Simulation summary

[r2SCAN] potassium magnesium beryllium phosphide (K2MgBeP2) (space group Ibam): bulk modulus B_0 = 33 GPa
[PBEsol] CsCl-type rubidium bromide (space group Pm-3m): bulk modulus B_0 = 17 GPa [experiment: bulk modulus = 14.8 GPa (CsCl structure, high-pressure phase, equation-of-state fit extrapolated to zero pressure, high-pressure X-ray diffraction)]
[r2SCAN] MgCo2Ge2 (space group I4/mmm): bulk modulus B_0 = 127 GPa
[r2SCAN] AlZr3Si2Se2S (space group Pmmn): bulk modulus B_0 = 116 GPa
[r2SCAN] intermetallic HfZr2Pd3 (space group P4mm): bulk modulus B_0 = 143 GPa
[r2SCAN] intermetallic Ba7Pt5 (space group C2/m): bulk modulus B_0 = 32 GPa
[r2SCAN] yttrium manganese tungsten oxide (YMnWO6) (space group Pna21): bulk modulus B_0 = 167 GPa
[r2SCAN+rVV10] Na3SbTe3 (space group P213): bulk modulus B_0 = 18 GPa
[r2SCAN+rVV10] cesium yttrium bismuth selenide (CsY3Bi2Se2) (space group R-3m): bulk modulus B_0 = 47 GPa
[r2SCAN] zinc rhodium oxide (ZnRhO3) (space group C2/m): bulk modulus B_0 = 157 GPa
[r2SCAN+U] barium calcium chromium oxide (Ba2CaCrO6) (space group P21/m): bulk modulus B_0 = 39 GPa
[r2SCAN+rVV10] Ga2Al2Ge9SiO26 (space group P-1): bulk modulus B_0 = 247 GPa
[r2SCAN] beta-magnesium arsenide (space group P-3m1): bulk modulus B_0 = 58 GPa
[r2SCAN] Ti2HfSiC2 (space group P63/mmc): bulk modulus B_0 = 188 GPa
[r2SCAN] BaNb2O6 (space group Pbam): bulk modulus B_0 = 128 GPa
[r2SCAN] intermetallic IrPd6Au2Zn9 (space group Cmmm): bulk modulus B_0 = 159 GPa